CrTiWN3 in P3m1, #156
functional: PET-OMat-S (machine-learned potential)
remark: without LO-TO splitting
highest zone-center phonon: 580 cm-1

D0a MoNi3
functional: DFT-LDA
calculated band gap: 0.0 eV

RuNbN2 in P3m1, #156, external pressure of 6 GPa
functional: GGA-PBE
volume: 12 Å³/atom

Ge2BiSb3Te8 in Pm, +6.75% shear strain between [100] and [010]
functional: HSE03
calculated band gap: 0.0 eV